Simulation summary

Ag3Au4 [Immm]; r²SCAN; calculated band gap 0.0 eV
alpha-GeS; HSE06; calculated band gap 1.7 eV; vs measured: band gap 1.7 eV (approximate value)
B2Ba3O12Ti3 [P-62m]; HSE06; calculated band gap 3.7 eV
Li3HoP2 [P-3m1]; HSE06 (remark: 4f levels left out); calculated band gap 0.8 eV
AlBBaO4 [P21/c]; HSE06; calculated band gap 6.5 eV
La10MgTi7O30 [P3]; HSE06; calculated band gap 3.8 eV
RbNaS [P4/nmm]; HSE06; calculated band gap 3.5 eV
CO7Rh8Sc24 [P2/m], spin-unpolarized; r²SCAN; calculated band gap 0.0 eV